First-principles data

## BaAu4ZnIn (I-4m2, No. 119)
LDA results
volume per atom: 20 Å³/atom

## RbBeAs (P-6m2)
MACE-MPA-0 (machine-learned potential) results
elastic stiffness c44: 17.53 GPa
Poisson's ratio from the Hill-averaged bulk and shear moduli: 0.235
polycrystalline longitudinal elastic wave velocity vl: 4.627 km/s
transverse elastic wave velocity in the polycrystal: 2.722 km/s
Debye temperature ΘD from the average sound velocity: 306.6 K

## CuAuAgIn (P42/mmc, No. 131)
HSE results
density of electronic states g(E) within roughly 0.2 eV on either side of the Fermi level: 0.218 states/eV per atom

## Sc2PbTiO6 (R3, No. 146)
r2SCAN+rVV10 results
electron effective mass: 3.11 m_0

## B2NAs (P-4m2, No. 115), +1.6% [001] uniaxial strain
GGA-PBEsol results
remark: without LO-TO splitting
highest Γ-point phonon frequency: 827 cm^-1

## Mg2HfIn (P4/mmm, No. 123)
SOGGA11 results
remark: without LO-TO splitting
highest Γ-point phonon frequency: 247 cm^-1

## CuNbO3 (C2/m, No. 12), ε_biax = +1.5% in the (100) plane
GGA-PBEsol results
min. optical phonon freq. at Γ (imag. as negative): 37.36 cm^-1

## ZnSb2Se (R3m, No. 160)
PBEsol+D3 results
remark: without LO-TO splitting
highest Γ-point phonon frequency: 233 cm^-1

## Ti2VSi3 (Amm2, No. 38), pressurized to 8 GPa
LDA results
density of electronic states g(E) within roughly 0.2 eV on either side of the Fermi level: 0.626 states/eV per atom

## SnPb4Se2Te3 (R3m, No. 160)
PET-MAD-S 1.6 (machine-learned potential) results
Hill-averaged shear modulus GH: 20.97 GPa
modulus of elasticity (Hill average): 53.78 GPa
Poisson's ratio from the Hill-averaged bulk and shear moduli: 0.282
polycrystalline longitudinal elastic wave velocity vl: 3.010 km/s
transverse elastic wave velocity in the polycrystal: 1.659 km/s
Debye temperature ΘD from the average sound velocity: 172.6 K

## BeO (Pm-3n, No. 223)
HSE results
calculated minimum direct band gap: 7.044 eV
experiment: BeO (P63mc): band gap 10.6 eV

## Cs3RbS2 (P-4m2, No. 115), pressurized to 1 GPa
HSE results
calculated minimum direct band gap: 2.939 eV

## Y3Pd2Al (P4/mmm, No. 123)
PET-OMat-S (machine-learned potential) results
formation energy from the elements: -0.7 eV/atom

## BaPd2Au4 (I4/mmm, No. 139)
r2SCAN+SOC results
formation energy from the elements: -0.4 eV/atom

## Zr3Sb2 (R-3m)
MACE-MPA-0 (machine-learned potential) results
remark: without LO-TO splitting
highest Γ-point phonon frequency: 166 cm^-1

## Ba6PtAg (Amm2, No. 38)
r2SCAN+D3(BJ) results
calculated VBM–CBM gap: 0.0 eV

## HfTiTa2Ge2 (I4mm, No. 107)
HSEsol+SOC results
volume per atom: 17 Å³/atom

## NaAgCdPbO4 (I-4)
AM05 results
density of electronic states g(E) within roughly 0.4 eV on either side of the Fermi level: 0.524 states/eV per atom

## AuIrTe2 (R-3m, No. 166)
HSE results
calculated VBM–CBM gap: 0.8 eV

## Ge2STe (R3m, No. 160), pressurized to 4 GPa
r2SCAN0 results
calculated VBM–CBM gap: 1.0 eV

## HfSeTe (P-3m1, No. 164)
r2SCAN+rVV10 results
remark: without LO-TO splitting
highest Γ-point phonon frequency: 215 cm^-1

## FrCsPb2F6 (Fm-3m, No. 225), ε_biax = -1.6% in the (111) plane
B3LYP results
remark: without LO-TO splitting
highest Γ-point phonon frequency: 412 cm^-1

## Ba2AgAuSb2 (Pc, No. 7), under uniaxial strain of +1% in the [100] direction, other dimensions fixed
WC results
calculated VBM–CBM gap: 0.0 eV

## HfPdZn2 (P4/mmm)
r²SCAN results
formation energy from the elements: -0.3 eV/atom